| Crystal | System | Method | Remark | Result |
|---|---|---|---|---|
| OH-terminated amorphous SiO2 (4.1 OH nm⁻²) | reaction O-[C3H9Si]* + TiI4 → O-TiI3* + [C3H9Si]I at a full inhibitor layer of (dimethylamino)trimethylsilane (bound by SiMe3(NMe2) + H* → SiC3H9* + C2H7N; 2.8 per nm²), less one molecule per cell,, 10 Pa gas pressure, 1.45 nm² cell | transition-state theory on ωB97M-V//r2SCAN+rVV10 | not checked against measurements; one patch of a glass that a learned potential made; the slab has a lower form; with estimated vibrations | log10(r_net / s⁻¹) per site at 250 °C, competing reactions neglected -12.8; log10(r_net / s⁻¹) per site at 400 °C, competing reactions neglected -10.1; log10(r_net / s⁻¹) per site at 550 °C, competing reactions neglected -8.4 |
| amorphous HfO2 with no terminating surface groups | reaction [C6H7N]* + HfCl4 → [C6H7N]·HfCl4* at a full inhibitor layer of aniline (bound by aniline → C6H6N* + H*; 1.7 per nm²), 10 Pa gas pressure, 1.19 nm² cell | transition-state theory on r2SCAN+rVV10 | not checked against measurements; an unconfirmed saddle; one patch of a glass that a learned potential made; the product can fall back, so it assumes a further step that takes 1 s; with estimated vibrations | log10(r_net / s⁻¹) per site at 150 °C, competing reactions neglected -7.6; log10(r_net / s⁻¹) per site at 250 °C, competing reactions neglected -6.1; log10(r_net / s⁻¹) per site at 350 °C, competing reactions neglected -5.1 |
| a-Si3N4 with 4.3 F/nm² and 4.3 NH/nm² | reaction N-H* + Mo(PhEt)2 → N-Mo(PhEt)(PhEt·H)* (Mo(PhEt)2 = bis(ethylbenzene)molybdenum), simulation cell cross-section 1.16 nm² | rev-vdW-DF2//r2SCAN+rVV10 | r2SCAN+rVV10 missed its lab check on barriers; a lower path may exist; crowded by its periodic images; its edge-sharing tetrahedra may be unusually reactive; one patch of a glass that a learned potential made; the slab has a lower form | Ea from the adsorbed state 2.00 eV |
| Si(100)(2×1) saturated with one OH/H pair per dimer (all OH on one side of the row) | reaction O-H* + Hf(MeCp)2Me(OMe) → O-Hf(MeCp)2Me* + MeOH (Hf(MeCp)2Me(OMe) = methoxo(methyl)bis(methylcyclopentadienyl)hafnium), 10 Pa gas pressure, 1.18 nm² cell | transition-state theory on optB88-vdW//r2SCAN+rVV10 | not checked against measurements | EA (Arrhenius) for volatile product desorption at 250 °C 0.68 eV; log10 k_des (k_des in s⁻¹) for the gaseous product at 250 °C 10.7 |
| Ru (0001), bare | reaction [C6H5N]H* + NiCp2 → [C6H5N]Ni(C5H5)* + CpH (NiCp2 = bis(cyclopentadienyl)nickel) at a full inhibitor layer of aniline (bound by aniline → C6H6N* + ½ H2; 1.9 per nm²), less one molecule per cell,, simulation cell cross-section 1.57 nm² | rev-vdW-DF2//r2SCAN+rVV10 | not checked against measurements; a spectator ligand has slipped on or left its metal | E(adsorbed products) − E(separated reactants) -1.42 eV |
| 4H-SiC(0001) slab with every top-layer silicon atom terminated by one hydrogen atom | reaction Si-H* + RuO4 → Si-(RuO4·H)*, 10 Pa gas pressure, 0.98 nm² cell | transition-state theory on rev-vdW-DF2//r2SCAN+rVV10 | this method missed its lab check on sticking probabilities; on the hexagonally stacked one of this polytype's two terraces; with estimated vibrations | Arrhenius activation energy of the reaction from the adsorbed state at 250 °C 0.40 eV; log10 of the surface reaction rate constant relative to the adsorbed state, k in s⁻¹, T = 250 °C 8.2; log10 of the backward rate constant (s⁻¹) at 250 °C -11.7; log10 of the reaction probability at 250 °C -5.4 |
| clean TiN(100) | reaction Ru(EtCp)(NC4H4) → Ru(EtCp)* + NC4H4* (Ru(EtCp)(NC4H4) = (ethylcyclopentadienyl)(pyrrolyl)ruthenium) at a full inhibitor layer of acetylacetone (enol) (bound by Hacac → C5H7O2* + ½ H2; 3.4 per nm²), simulation cell cross-section 1.78 nm² | r2SCAN+rVV10 | not checked against measurements; a surface atom is drawn up, over an unknown barrier; from a constrained structure, not a true saddle; its electronic state is in doubt | Ea from the adsorbed state 6.55 eV |
| (0001) facet of wurtzite-type ZnO bearing 5.6 bridging hydroxyl (OH) groups per square nanometer | reaction Ru(EtCp)2 → Ru(EtCp)* + EtCp* (Ru(EtCp)2 = bis(ethylcyclopentadienyl)ruthenium) at a full inhibitor layer of (dimethylamino)trimethylsilane (bound by SiMe3(NMe2) + H* → SiC3H9* + C2H7N; 2.8 per nm²), 10 Pa gas pressure, 1.44 nm² cell | transition-state theory on rev-vdW-DF2//r2SCAN+rVV10 | not checked against measurements; from a constrained structure, not a true saddle; other bonds change too; the polar slab has an unscreened field; with estimated vibrations | log10 of the surface reaction rate constant relative to the adsorbed state, k in s⁻¹, T = 250 °C -43.4 |
| bare W(110) | (cyclopentadienyl)tris(dimethylamido)hafnium adsorbed on a full inhibitor layer of (dimethylamino)dimethyl(octyl)silane (bound by SiMe2(nOct)(NMe2) → SiC11H26N* + CH3*; 1.3 per nm²), less one molecule per cell,, 1.48 nm² cell, gas at 10 Pa | transition-state theory on rev-vdW-DF2//r2SCAN+rVV10 | not checked against measurements; the inhibitors move aside, over an unknown barrier; with estimated vibrations | log10(equilibrium coverage) of the molecularly adsorbed species at 250 °C, as a fraction of sites and with reactions neglected -1.9 |
| Cu (111), bare | reaction [C4H9S]* + HfCp2Me2 → Me* + [C4H9S]Hf(C5H5)2Me (HfCp2Me2 = bis(cyclopentadienyl)dimethylhafnium) at a full inhibitor layer of butanethiol (bound by BuSH → C4H9S* + ½ H2; 6.1 per nm²), less one molecule per cell,, 10 Pa gas pressure, 1.48 nm² cell | transition-state theory on rev-vdW-DF2//r2SCAN+rVV10 | not checked against measurements; a structure isn't fully relaxed; from a constrained structure, not a true saddle; the final products' energy is unknown; with estimated vibrations | log10(r_net / s⁻¹) per site at 150 °C, competing reactions neglected -44.6; log10(r_net / s⁻¹) per site at 250 °C, competing reactions neglected -36.4; log10(r_net / s⁻¹) per site at 350 °C, competing reactions neglected -30.9 |
| Mo (110), bare | reaction MoF6 → MoF4* + F* + F* at a full inhibitor layer of butanal (bound by butanal → C4H7O* + ½ H2; 5.9 per nm²), less one molecule per cell,, simulation cell cross-section 1.54 nm² | optB88-vdW//r2SCAN+rVV10 | not checked against measurements; from a constrained structure, not a true saddle; the inhibitors move aside, over an unknown barrier; the top may be a constrained point on the way into the layer | ETS relative to the separated reactants -0.99 eV |
| hydroxylated m-ZrO2(-111), bridging OH coverage 4.5 nm⁻² | reaction O-[C3H9Si]* + MoO2Cl2 → O-MoO2Cl* + [C3H9Si]Cl at a full inhibitor layer of (dimethylamino)trimethylsilane (bound by SiMe3(NMe2) + H* → SiC3H9* + C2H7N; 3.0 per nm²), 10 Pa gas pressure, 1.33 nm² cell | transition-state theory on optB88-vdW//r2SCAN+rVV10 | not checked against measurements; from a constrained structure, not a true saddle; the top may be a constrained point on the way into the layer; with estimated vibrations | log10(r_net / s⁻¹) per site at 250 °C, competing reactions neglected -9.1; log10(r_net / s⁻¹) per site at 400 °C, competing reactions neglected -7.5; log10(r_net / s⁻¹) per site at 550 °C, competing reactions neglected -6.5 |
| Ir (111), bare | reaction MoO2Cl2 → MoO2Cl* + Cl* at a full inhibitor layer of aniline (bound by aniline → aniline*; 1.3 per nm²), less one molecule per cell,, 10 Pa gas pressure, 1.59 nm² cell | transition-state theory on optB88-vdW//r2SCAN+rVV10 | not checked against measurements; an unconfirmed saddle; the product can fall back, so it assumes a further step that takes 1 s; with estimated vibrations | log10(r_net / s⁻¹) per site at 250 °C, competing reactions neglected 1.6; log10(r_net / s⁻¹) per site at 400 °C, competing reactions neglected 1.3; log10(r_net / s⁻¹) per site at 550 °C, competing reactions neglected -0.2 |
| clean NiAl(110) | MoOCl4 adsorbed, simulation cell cross-section 0.92 nm² | r2SCAN+rVV10 | not checked against measurements | molecular adsorption energy, E(surface + molecule) − E(surface) − E(molecule) -3.22 eV |
| bare Ru(0001) versus amorphous Si3N4 with 4.3 NH2 and 4.3 NH per nm² | initial uptake of tris(acetylacetonato)iridium with no inhibitor, gas-phase precursor at a pressure of 10 Pa | transition-state theory on optB88-vdW//r2SCAN+rVV10 (no better than guessing on published processes) | r2SCAN+rVV10 missed its lab check on sticking probabilities; first steps on ideal surfaces, not a film's selectivity; one patch of a glass that a learned potential made; the slab has a lower form; this approach missed its lab check on selectivity; uptake on Ru(0001) may be too high | log10 of the relative uptake rate on Ru(0001) versus Si3N4 at 150 °C 13.7; log10 of the relative uptake rate on Ru(0001) versus Si3N4 at 250 °C 12.5; log10 of the relative uptake rate on Ru(0001) versus Si3N4 at 350 °C 11.6 |
| Co (0001), bare | reaction RuCp2 → C10H9Ru* + H* (by C-H scission; RuCp2 = bis(cyclopentadienyl)ruthenium), 10 Pa gas pressure, 0.84 nm² cell | transition-state theory on rev-vdW-DF2//r2SCAN+rVV10 | this method missed its lab check on sticking probabilities; a higher saddle may lie on the way; with estimated vibrations | log10 of the backward rate constant (s⁻¹) at 250 °C 6.0; log10 of the reaction probability at 250 °C 0.0 |
| amorphous WO3 with an OH density of 4.1 nm⁻², as a model of native W oxide | (2,4-dimethylpentadienyl)(ethylcyclopentadienyl)ruthenium adsorbed, 10 Pa gas pressure, 1.46 nm² cell | transition-state theory on r2SCAN+rVV10 | not checked against measurements; one patch of a glass that a learned potential made | log10(equilibrium coverage) of the molecularly adsorbed species at 250 °C, as a fraction of sites and with reactions neglected -4.9 |
| amorphous Al2O3 with no terminating surface groups | reaction Ru(tmm)(CO)3 → Ru(tmm)(CO)2* + CO (Ru(tmm)(CO)3 = tricarbonyl(trimethylenemethane)ruthenium) at a full inhibitor layer of aniline (bound by aniline → C6H6N* + H*; 2.7 per nm²), simulation cell cross-section 1.11 nm² | r2SCAN+rVV10 | not checked against measurements; an unconfirmed saddle; one patch of a glass that a learned potential made | ETS relative to the separated reactants 1.72 eV; Ea from the adsorbed state 2.70 eV; transition-state destabilization by the inhibitor (positive if raised), inhibited minus uninhibited surface at their respective best sites 1.70 eV |
| clean c-TaN(100), distorted | reaction Ru(EtCp)(NC4H4) → Ru(EtCp)* + NC4H4* (Ru(EtCp)(NC4H4) = (ethylcyclopentadienyl)(pyrrolyl)ruthenium), simulation cell cross-section 1.54 nm² | RPBE//r2SCAN+rVV10 | r2SCAN+rVV10 missed its lab check on barriers; a higher saddle may lie on the way; a structure isn't fully relaxed; its electronic state is in doubt; the adsorbed molecule has a nearly broken bond; the ideal slab's distortion is peculiar to this cell | Ea from the adsorbed state 0.28 eV |